Formula  Space group  Theory  Remark  Result
chromium dihydride  Pnma  PBEsol  -  formation energy -0.02 eV per atom
CsGe<sub>2</sub>InTe<sub>6</sub>  P1  r2SCAN+rVV10  -  density 5.25 g/cm³; energy above competing phases -9 meV/atom; cohesive energy 3.07 eV/atom
ordered BeBr<sub>0.5</sub>Cl<sub>1.5</sub>  C2  HSE06  -  volume 23.0 Å³ per atom
CsBiO2  P21/c  r2SCAN+rVV10  without LO-TO splitting  highest zone-center phonon 606 cm⁻¹
Bi<sub>2</sub>O<sub>7</sub>Si<sub>2</sub>  P-1  r²SCAN  -  density 6.54 g/cm³; energy above competing phases 36 meV/atom; cohesive energy 5.33 eV/atom
K2PtCl6-type potassium hexahydridosilicate  -  r²SCAN  -  magnetic moment 0.00 μB per atom
Li-Sr compound Li<sub>8</sub>Sr  P4/nnc  r²SCAN  -  density 1.04 g/cm³; cohesive energy 1.56 eV/atom; states at Fermi level 0.54 per eV per atom
sodium lithium silicide (NaLi<sub>2</sub>Si)  F-43m  PBE  -  volume 18.5 Å³ per atom